Crystal	Space group	Case	Method	Result
orthorhombic WFeB	No. 62	(210) slab, B-terminated, with W beneath	r²SCAN	outer atoms move out from slab middle (B) -0.07 Å
triclinic Y4Zr3O12	No. 2	(21-3) slab, Y2ZrO6-terminated, with Zr beneath	r²SCAN	outer atoms move out from slab middle (Zr) -0.37 Å; outer atoms move out from slab middle (Y) -0.25 Å
orthorhombic ZnV2O6 (zinc metavanadate)	No. 60	(110) slab, O-terminated, with O and V beneath	r²SCAN	outer atoms move out from slab middle (O) -0.57 Å
CaH2P2O7	C2/c	(010) surface, ending in 2 H over 2 O and 2 O	r²SCAN	outer atoms move out from slab middle (H) -0.53 Å
tetragonal Co5Al4Ge	No. 123	(001) slab, terminated by half a plane of Ge, with Co beneath	r²SCAN	outer atoms move out from slab middle (Ge) -0.21 Å
MgZn2-type NdRe2	-	(10-11) slab, terminated by half a plane of Re, with NdRe beneath	r²SCAN	outer atoms move out from slab middle (Re) -0.30 Å
Mg2Ni3Ga	R-3m	(0001) surface, ending in half a plane of Ga over Mg	r²SCAN	outer atoms move out from slab middle (Ga) -0.05 Å
antiperovskite Yb3SnO	-	(111) slab, terminated by half a plane of O, with Yb3Sn beneath	r²SCAN	outer atoms move out from slab middle (O) -0.39 Å